crystal, space group, system, method, remark, result, measured
cubic boron nitride, -, -, G0W0+BSE, -, Eb^exc of the direct-exciton ground state 0.370 eV; spectral position of the lowest-energy bright exciton 10.24 eV; real part of the complex refractive index at 589 nm with excitonic effects 2.150, "refractive index 2.12 (cubic); BN (hexagonal, P63/mmc): exciton binding energy 0.15 eV (approximate)"
In6P3As2Sb, No. 156, -, r²SCAN, without LO-TO splitting, highest phonon wavenumber at q = 0 (without LO–TO splitting) 324 1/cm, -
L-Mg2NF, -, -, HSE06, -, calculated direct band gap 3.650 eV, -
Ge3SnTe4, No. 121, at the lattice parameters of Cd3SnTe4, PBEsol, -, calculated electronic band gap 0.00 eV, -
HfIn3N4, No. 221, (110) plane strained biaxially by +0.8%, SCAN+rVV10, -, electronic density of states near the Fermi level (within about 0.2 eV) 0.261 states/eV per atom; elastic strain energy 0.887 meV atom⁻¹; ⟨σ∥⟩ (tension positive) 2.017 GPa, -
2-manganese tetraphosphide, No. 2, -, HSE06, -, calculated electronic band gap 1.59 eV, "MnP4 (monoclinic 8-layer (8L), C2/c): band gap 0.28 eV (single crystal, thermal gap, twice the resistivity activation energy, resistivity vs temperature)"
Cs2Li2Cd2Se3S, No. 5, -, r²SCAN, -, formation energy per atom -1.26 eV/atom, -
Ta2MoZn, P4/mmm, -, PBEsol, -, room-temperature resistivity 15.9 μΩ·cm, -